Crystal, Symmetry, Functional, Remark, Result
AgIn6Mg5, "Immm, No. 71", r2SCAN, -, ⟨q_Bader⟩(Mg) 1.45 e; ⟨q_Bader⟩(Ag) -0.65 e; ⟨q_Bader⟩(In) -1.10 e
La2MgRhSr, "P4/mmm, No. 123", r2SCAN, -, "occupation n_5d per La atom 2.4; lanthanum 5d band centre (filled states only, Fermi level at zero) -1.66 eV; occupation n_4f per La atom 0.2; lanthanum 4f band centre (filled states only, Fermi level at zero) -1.88 eV; occupation n_4d per Rh atom 8.4; rhodium 4d band centre (filled states only, Fermi level at zero) -2.94 eV"
C11H6ClMnO4S, P-1, r2SCAN + spin-orbit coupling, -, valence-band spin splitting 0.00 meV; valence-band spin-splitting coefficient α 0.00 eV Å; SOC-induced conduction-band spin splitting 0.00 meV; coefficient α of the linear-in-k spin splitting in the conduction band 0.00 eV Å
C7H16AgN3O4, "P-1, No. 2", r2SCAN+rVV10, -, hull distance 281 meV/atom; energy of cohesion 4.15 eV per atom; theoretical density 2.11 g/cm^3
As4Fe, "C2221, No. 20", r2SCAN, -, electric field gradient (EFG) Vzz at iron nuclei -3.02 ×10²¹ V/m²; Fe-site field-gradient asymmetry parameter 0.22
Ru5YZr4, "P4/mmm, No. 123", r2SCAN, -, electric field gradient (EFG) Vzz at yttrium nuclei -2.60 ×10²¹ V/m²; Y-site field-gradient asymmetry parameter 0.00
F6FeNaSr, "P212121, No. 19", r2SCAN+U, -, ΘCW 0.004 K
Ba2InO4, "I4/mmm, No. 139", r2SCAN, "metallic, and in good metals electrons carry most of the heat", B/G 2.26; compressional wave velocity 4.91 km/s; transverse wave speed cT 2.59 km/s; Debye-averaged speed of sound 2.90 km/s; Debye temp. 336 K; minimum lattice thermal conductivity 0.85 W/mK
Ir3Ta2Ti, "Cmmm, No. 65", r2SCAN, -, "occupation n_3d per Ti atom 2.8; titanium 3d band centre (filled states only, Fermi level at zero) -2.73 eV; occupation n_5d per Ta atom 3.9; tantalum 5d band centre (filled states only, Fermi level at zero) -3.11 eV; occupation n_5d per Ir atom 7.9; iridium 5d band centre (filled states only, Fermi level at zero) -3.59 eV"
LiO2RbSn, "C2/m, No. 12", r2SCAN + spin-orbit coupling, -, valence-band spin splitting 0.00 meV; valence-band spin-splitting coefficient α 0.00 eV Å; SOC-induced conduction-band spin splitting 0.00 meV; coefficient α of the linear-in-k spin splitting in the conduction band 0.00 eV Å
Ir8Mn, "I4/mmm, No. 139", r2SCAN, -, B0 331 GPa
K3O6PuRb2, "C2/m, No. 12", r2SCAN+U, -, VBM offset between the two spin channels 0.06 eV; energy separation between the spin-up and spin-down conduction band minima 0.25 eV
GaSnZr2, "P21/m, No. 11", r2SCAN, -, shear modulus 60.5 GPa; Young's modulus (Y) 154 GPa; Poisson's ratio σ 0.27; theoretical density 7.30 g/cm^3; hydrostatic bulk modulus 113 GPa; Ranganathan–Ostoja-Starzewski anisotropy index 1.3
KBaEuWO6, F-43m, r2SCAN, -, calculated E_gap 0.5 eV
FePV, "Pnma, No. 62", r2SCAN, -, ⟨q_Bader⟩(V) 1.19 e; ⟨q_Bader⟩(Fe) -0.03 e; ⟨q_Bader⟩(P) -1.16 e
PbC4NH5S2, "P-1, No. 2", r2SCAN, -, electron m* at 27° relative to the a axis 0.56 mₑ; electron effective mass at 17° from [1−11] 3.4 mₑ; electron effective mass at 14° from [1−1−1] 6.4 mₑ